DFT results

## orthorhombic CuTa2O6 (space group Pmmm)
r²SCAN results
average on-site IFC (Cu): 200 N/m
average on-site IFC (Ta): 441 N/m
average on-site IFC (O): 227 N/m

## BaCaMgAsP (space group Cmc21)
r2SCAN and r2SCAN+rVV10 results
refractive index na (E ∥ a): 2.783
refractive index for polarisation parallel to the b-axis: 2.801
refractive index for light polarized along the c axis: 2.783

## double perovskite Sr2SmNbO6
r²SCAN results
dNN(Nb–O): 2.00 Å
dNN(Sm–O): 2.31 Å
dNN(Sr–O): 2.50 Å

## IrF3 (space group R-3c), holes
HSE06+SOC results
Seebeck coefficient α for a doping density of 1e+18/cm³ at 600 K: 798 μV/K
Seebeck coefficient α for a doping density of 1e+19/cm³ at 600 K: 600 μV/K
Seebeck coefficient α for a doping density of 1e+20/cm³ at 600 K: 403 μV/K
Seebeck coefficient α for a doping density of 1e+21/cm³ at 600 K: 217 μV/K

## trigonal HgGeSe (space group P3m1, No. 156)
HSE06+SOC results
undoped conductivity σ divided by scattering time τ at 300 K: 0.077 ×10¹⁸ per Ω m s
undoped conductivity σ divided by scattering time τ at 600 K: 1.3 ×10¹⁸ per Ω m s
undoped conductivity σ divided by scattering time τ at 900 K: 4.2 ×10¹⁸ per Ω m s

## Al4(P2S6)3 (space group C2), at 300 K
r2SCAN+rVV10 results
phonon frequency below which 50% of the heat is carried: 50 cm^-1
phonon frequency below which 90% of the heat is carried: 92 cm^-1

## Hf2O(PO4)2 (space group Cmce), electrons
HSE06+SOC results
Seebeck coefficient α for a doping density of 1e+18/cm³ at 600 K: -740 μV/K
Seebeck coefficient α for a doping density of 1e+19/cm³ at 600 K: -541 μV/K
Seebeck coefficient α for a doping density of 1e+20/cm³ at 600 K: -343 μV/K
Seebeck coefficient α for a doping density of 1e+21/cm³ at 600 K: -143 μV/K

## YWN3 (space group Cmcm)
r²SCAN results
mean vibrational wavenumber of the Y sublattice: 175 cm^-1
mean vibrational wavenumber of the W sublattice: 194 cm^-1
mean vibrational wavenumber of the N sublattice: 532 cm^-1